Simulation summary

With DFT-r2SCAN, we obtain for HgBrCl (Pnma) an electronic contribution to the dielectric constant from r2SCAN of 3.96.

Calculations on ordered Hf0.5Ti0.5NCl (P2/c) with DFT-r2SCAN yield an electronic contribution to the dielectric constant from r2SCAN of 5.76.

Calculations on ZrSeS (P-3m1) with DFT-r2SCAN yield an electronic contribution to the dielectric constant from r2SCAN of 9.59.

Calculations on cubic perovskite CsCdBr3 with DFT-r2SCAN yield an electronic contribution to the dielectric constant from r2SCAN of 3.76.

With DFT-r2SCAN, we obtain for TlPt2O3 (R-3m) an electronic contribution to the dielectric constant from r2SCAN of 9.00.

Calculations on K2LiGaAs2 (Ibam) with DFT-r2SCAN yield an electronic contribution to the dielectric constant from r2SCAN of 6.65.

With DFT-r2SCAN, we obtain for Tl2ZnBr4 (Ibam) an electronic contribution to the dielectric constant from r2SCAN of 4.35.

With DFT-r2SCAN, we obtain for Ca2ZnN2 (I4/mmm) an electronic contribution to the dielectric constant from r2SCAN of 5.73.